Computed values

We ran r²SCAN on monoclinic GaIrCaSrO6 in Cm, no. 8 ([001] axis strained uniaxially by +1%) and found that its V/N is 11.8 Å^3/atom. When Ti6P2O in C2/m is calculated with HSE, the V/N is 13.6 Å^3/atom.